DFT results

K2ZrGe2O7 (C2/c)
functional: LDA
heat of formation: -2.5 eV per atom

GaPO4 (gallium phosphate) (C222_1)
functional: r2SCAN
heat of formation: -2.3 eV per atom
measured: GaPO4 (trigonal, P3121): formation enthalpy -1413 kJ/mol

KLaO2 (R-3m)
functional: HSEsol
heat of formation: -2.8 eV per atom

Bi2CuFeO6 (P2_1/c)
functional: r2SCAN+U
heat of formation: -1.3 eV per atom

LiZnPS4 (lithium zinc thiophosphate) (I-4)
functional: r2SCAN
heat of formation: -0.8 eV per atom

Ho6ScSe8 (Fm-3m)
functional: r2SCAN
heat of formation: -2.1 eV per atom

calcite lutetium borate (R-3c)
functional: HSE06
heat of formation: -3.2 eV per atom

MgCrO4 (magnesium chromate) (Cmcm)
functional: HSE06
heat of formation: -1.9 eV per atom
measured: MgCrO4 (phase not stated): formation enthalpy -1342.8 kJ/mol, or -2.3195 eV/atom (298 K)

Mg3Pd4Bi (Im-3m)
functional: r2SCAN+rVV10
heat of formation: -0.5 eV per atom

PaP2 (protactinium diphosphide) (P4/nmm)
functional: r2SCAN+rVV10
heat of formation: -1.2 eV per atom

Cu2ZnGeTeS3 (P1)
functional: HSE06
heat of formation: -0.5 eV per atom

Pd6AlSe2 (I-4m2)
functional: r2SCAN
heat of formation: -0.4 eV per atom

Nb7Mo5 (P4/mmm)
functional: r2SCAN
heat of formation: -0.1 eV per atom

h-indium manganite (P6_3cm)
functional: r2SCAN+U
heat of formation: -2.0 eV per atom

HfZrN (Cmmm)
functional: r2SCAN
heat of formation: -1.4 eV per atom

CdGaON (Pca21)
functional: HSE06
heat of formation: -0.8 eV per atom

Ce2Co15Ni2 (R-3m)
functional: r2SCAN
heat of formation: 0.0 eV per atom

ThMg (P4/nmm)
functional: PBEsol
heat of formation: 0.0 eV per atom

Mn2Pd4InSb (R-3m)
functional: r2SCAN
heat of formation: -0.5 eV per atom

AgIn3P2Te2 (P-4m2)
functional: HSE06
heat of formation: -0.3 eV per atom

Ga2Si2O7 (C2/m), spin polarization neglected
functional: r2SCAN+U+rVV10
heat of formation: -2.6 eV per atom

CaNiIn4 (Cmcm)
functional: PBEsol
heat of formation: -0.3 eV per atom

CeO (Fm-3m)
functional: r2SCAN+rVV10
heat of formation: -3.1 eV per atom

Fe2TeO6 (iron tellurate) (P4_2/mnm)
functional: r2SCAN
heat of formation: -1.4 eV per atom

NbMo (Cmmm)
functional: r2SCAN
heat of formation: -0.1 eV per atom

ordered PbTe0.5Se0.5 (R-3m)
functional: r2SCAN+rVV10
heat of formation: -0.6 eV per atom

Ga6S7 (P2_1/m)
functional: r2SCAN
heat of formation: -0.6 eV per atom

Ca2Au3Ga2 (Cmcm)
functional: PBEsol
heat of formation: -0.7 eV per atom

Pt6ZnIn (P4/mmm)
functional: r2SCAN
heat of formation: -0.4 eV per atom

γ-sodium hexafluorozirconate
functional: PBE0
heat of formation: -3.5 eV per atom

Rb2Sb3Te6 (C2/m)
functional: r2SCAN+rVV10
heat of formation: -0.4 eV per atom

CaI2 (P-3m1)
functional: rev-vdW-DF2
heat of formation: -1.7 eV per atom
measured: formation enthalpy -535 kJ/mol, or -1.85 eV/atom (298 K)